Simulation summary

Compound & System & Theory & Remark & Alloy formation energy referenced to the corresponding BiBr$_3$ and InBr$_3$ sheets [meV per atom] \\
\hline
InBiBr6 & sheet & PBE+D3 & doubtful: the cell and its end members may not have kept one structure & -1.046 \\